At the DFT-r2SCAN level, a substitutional Cd impurity at the Al site in YAlO3 (space group R-3c, rhombohedral) (sublattice concentration 1/8) shows a net spin moment of the cell of 1 μB and a largest spin moment on one atom of 0.095 μB.
At the PBE+D3(BJ) level, a substitutional P impurity at the Se site in Sn3S4Se2 (space group P-3m1, trigonal) (sublattice concentration 1/8) (remark: doubtful: the moment doesn't fit the electron count, so bands are partly filled on this k-mesh) shows a net spin moment of the cell of 0.778 μB and a largest spin moment on one atom of 0.155 μB.
According to AM05, a substitutional N impurity at the O site (site 2 of 2) in ScInGa2O6 (space group R3, rhombohedral) (x_N = 16.7%) has a net spin moment of the cell of 1 μB and a largest spin moment on one atom of 0.567 μB.
At the DFT-PBE level, a substitutional Cd impurity at the Na site in NaMnO2 (space group P2/c, monoclinic) (sublattice concentration 1/8) (remark: doubtful) shows a net spin moment of the cell of 0.486 μB and a largest spin moment on one atom of 3.572 μB.
At the DFT-PBEsol level, a neutral Al-site vacancy in Ga5AlAs6 (space group P3m1, trigonal) (supercell of 48 atoms) (remark: doubtful: the moment doesn't fit the electron count, so bands are partly filled on this k-mesh) shows a net spin moment of the cell of 0.558 μB and a largest spin moment on one atom of 0.065 μB.
At the LAK level, a substitutional Ta impurity at the Ti site in rutile TiO2 (25% Ta doping, -1% biaxial strain in the (001) plane) shows a net spin moment of the cell of 1 μB and a largest spin moment on one atom of 0.363 μB.
According to DFT-r2SCAN, a substitutional Bi impurity at the Zn site (next to 4 S) in ordered ZnS0.6Se0.4 (space group I-4m2, tetragonal) (sublattice concentration 1/25) has a net spin moment of the cell of 1 μB and a largest spin moment on one atom of 0.217 μB.
According to PBE+D3, a neutral Sb vacancy (site 3 of 3) in BiSb3Se2Te4 (space group Cm) (30-atom cell) (remark: doubtful) has a net spin moment of the cell of 0.000 μB and a largest spin moment on one atom of 0.000 μB.